Calculated properties

| compound | symmetry | system | functional | result |
|---|---|---|---|---|
| LaNb2Si2C | P4/mmm | - | DFT (r2SCAN) | crystal density 6.127 g/cm^3; mean nearest-neighbor separation 2.362 Å; cell parameter a 4.313 Å; c 5.725 Å; avg. NN distance at the Nb site (2 neighbors) 2.156 Å |
| PtPd2Cu9 | I4/mmm | I4/mmm order with 67% unlike pairs | DFT (r2SCAN) | crystal density 10.87 g/cm^3; mean nearest-neighbor separation 2.600 Å; cell parameter a 5.204 Å; c 22.11 Å |